First-principles data

At the r2SCAN meta-GGA level, cobalt atom replacing aluminum at the Σ3 [1-10](112) symmetric tilt grain boundary in IrAl of CsCl type (solute swapped for an Al atom 1.3 Å from the plane of the boundary, one per 0.88 nm² of boundary area) (remark: not checked against measurements) shows an energy of the segregated solute minus that of the solute on a substitutional site in bulk IrAl of -0.12 eV.

According to r2SCAN meta-GGA, Ir on the Al site at the coincidence interface between IrAl(110) and O-terminated α-quartz SiO2(0001) (Al-site antisite (0.8 Å from the interface plane, one per 1.27 nm²), 10:6 commensurate cells, misorientation 0°, SiO2 strains 1.4% and -0.6%) (remark: not checked against measurements; an idealized interface, with no sites tried inside the SiO2; the partner has distorted; the host has moments that may be an artifact) has an energy of the segregated solute minus that of the solute on a substitutional site in bulk IrAl of -0.57 eV.